According to r2SCAN-L, Ba2 Pd1 Pt1 S12 (P-1) (remark: doubtful: it includes the strain energy of another functional's geometry) has an energy of mixing from BaPtS6 and BaPdS6 in the P-1 structure of 0.424 meV/atom.